First-principles data

Task: estimate the PBEsol+D3(BJ) result for the (100) surface of CaAg2GeS4 (space group I222) (16.9 Å film).
Answer: E$_{vac}$ − E$_{VBM}$ 5.2 eV

Task: estimate the HSE06 result for the (010) surface of InGa$_{3}$PAs$_{3}$ (space group P1) (film thickness 8.1 Å).
Answer: E$_{vac}$ − E$_{VBM}$ 5.5 eV

Task: estimate the HSE06 result for the (11-20) surface of RbSnInCl6 (space group P312) (10.6 Å film).
Answer: E$_{vac}$ − E$_{VBM}$ 7.3 eV

Q: What does vdW-DF3-opt1 give for the (100) surface of ScCuSSe (space group C2/m) (film thickness 6.2 Å)?
A: The E$_{vac}$ − E$_{VBM}$ is 4.9 eV.

Q: What does HSE12 give for a neutral S vacancy (next to 2 In and 1 Sc) in a sheet of ScInS3 (20-atom cell) (remark: doubtful)?
A: The E$_{vac}$ − E$_{VBM}$ is 6.9 eV.

Q: What does PBEsol give for the (10-10) surface of In$_{2}$Ga$_{4}$As$_{3}$Sb$_{3}$ (space group P31m) (film thickness 19.1 Å)?
A: The E$_{vac}$ − E$_{VBM}$ is 4.5 eV.

Task: estimate the r2SCAN+D3(BJ) result for the neutral point defect $\mathrm{S_{Se}}$ in a sheet of Sn$_{3}$S$_{4}$Se$_{2}$ (simulation box of 36 atoms) (remark: doubtful).
Answer: E$_{vac}$ − E$_{VBM}$ 6.7 eV

Task: estimate the HISS result for the (010) surface of Ga$_{2}$AlB$_{2}$P$_{5}$ (space group Cm) (film thickness 7.1 Å).
Answer: E$_{vac}$ − E$_{VBM}$ 6.2 eV